Simulation summary

| Formula | Space group | Method | Hole effective mass m_h* harmonically averaged over directions [m₀] | Voigt–Reuss–Hill shear modulus [GPa] | Hill Young's modulus E_H [GPa] | Elastic stiffness coefficient c11 [GPa] | Elastic stiffness coefficient c12 [GPa] |
|---|---|---|---|---|---|---|---|
| MgY2GeN4 | #121 | PBEsol | 1.594 | 30.50 | 84.27 | 165.2 | 98.78 |